## cobalt silicide (CoSi2) in Fm-3m, freestanding 3.01 nm (110) film, thickness of 16 atomic planes
RPBE on rescaled r2SCAN geometries results
remark: not checked against measurements
per-atom excess energy E_exc vs. bulk (0 K): 0.082 eV/atom
excess energy normalized by the nominal surface area at 0 K: 1.54 J m⁻²

## Co-Al compound CoAl in Pm-3m, freestanding 2.99 nm (110) film, thickness of 15 atomic planes
r2SCAN on rescaled PBEsol geometries results
remark: not checked against measurements
per-atom excess energy E_exc vs. bulk (0 K): 0.114 eV/atom
excess energy normalized by the nominal surface area at 0 K: 2.43 J m⁻²

## IrAl in Pm-3m, free-standing 1.12 nm thick (111) film, 13 atomic layers, both faces Al-terminated
RPBE on rescaled r2SCAN geometries results
remark: not checked against measurements
energy per atom relative to the bulk crystal at 0 K (excess atoms referenced to Al metal): 0.186 eV/atom
0 K surface excess energy per nominal area with a metallic Al reservoir for off-stoichiometric atoms: 1.21 J m⁻²

## Co in Fm-3m, free-standing 0.52 nm thick (100) film, 3 atomic layers
PBEsol results
remark: not checked against measurements
per-atom excess energy E_exc vs. bulk (0 K): 0.747 eV/atom
excess energy normalized by the nominal surface area at 0 K: 2.99 J m⁻²

## PtSi in Pnma, free-standing 0.72 nm thick (010) film, 4 atomic layers
r²SCAN results
remark: not checked against measurements
per-atom excess energy E_exc vs. bulk (0 K): 0.410 eV/atom
excess energy normalized by the nominal surface area at 0 K: 1.57 J m⁻²

## TiSi2 in Fddd, free-standing 1.21 nm diameter [100] nanowire, with a the shortest axis and c the longest, 39 atoms per repeat, as Ti13Si26
r²SCAN results
remark: not checked against measurements; partly reconstructed from the ideal cut
per-atom excess energy E_exc vs. bulk (0 K): 0.543 eV/atom
excess energy normalized by the nominal surface area at 0 K: 1.88 J m⁻²

## Ir in Fm-3m, freestanding 1.77 nm (110) film, thickness of 13 atomic planes
RPBE on rescaled r2SCAN geometries results
remark: not checked against measurements
per-atom excess energy E_exc vs. bulk (0 K): 0.268 eV/atom
excess energy normalized by the nominal surface area at 0 K: 2.61 J m⁻²

## ruthenium silicide (RuSi) in Pm-3m, free-standing [100] NW (diameter 0.47 nm), modeled as a periodic Ru2Si2 cell of 4 atoms
RPBE on rescaled r2SCAN geometries results
remark: not checked against measurements
per-atom excess energy E_exc vs. bulk (0 K): 1.517 eV/atom
excess energy normalized by the nominal surface area at 0 K: 2.23 J m⁻²